At the HSE06 hybrid DFT level, N substituting for O (next to 1 Cd and 3 Zn) in CdZn4O5 [I-4] (1 in 15) shows a ΔE_sub of 4.87 eV. At the DFT (PBEsol) level, the (101) surface of tetragonal BaSr₄Zn [P4/mmm, #123] (11.6 Å film) shows a surface energy of 0.50 J/m^2. According to r2SCAN+D3(BJ), a neutral Te self-interstitial in rhombohedral Sr₄Te₃ [R3̄m, #166] (28-atom cell) has a M_tot per cell of 0.002 Bohr magnetons and a max. atomic spin moment ms of 0.005 Bohr magnetons. At the DFT (PBEsol) level, the (101̄0) surface of β1-F₆K₂U (5.7 Å film) shows a surface energy of 0.32 J/m^2. At the HSE06+D3 level, a 2D sheet of monoclinic ordered Hf₀.₅Ti₀.₅S₀.₅Se₁.₅ [C2/m, #12] (2 layers) shows an energy of cleavage of 0.28 J/m^2. At the PET-OMat-S (machine-learned potential) level, a neutral Pd-site vacancy in orthorhombic Pd₂Se₂Y₇ [Imm2, #44] (33-atom cell, from the pure elements) shows a defect formation energy of 2.50 eV. At the HSE06 hybrid DFT level, tetragonal AgKSe [P4/nmm, #129] shows a computed largest energy gap near the Fermi level of 1.373 eV and a computed occupied-unoccupied gap of 1.373 eV. According to HISS+SOC, the (110) surface of orthorhombic Br₂CaClK [Cmcm, #63] (12.1 Å film) has a conduction band minimum below the vacuum level of 1.96 eV.